Calculated properties

At the r²SCAN level, LaMg2AgAu4 (R-3m) shows a d_NN(Mg–Au) of 2.71 Å, a d_NN(Ag–Au) of 2.79 Å and a d_NN(La–Au) of 3.18 Å.